{"formula": "Ca₂Ga₇Ge", "sg": "P-4m2, tetragonal", "xc": "mBEEF", "density of states within about 0.4 eV of the Fermi level [states/eV per atom]": 0.278}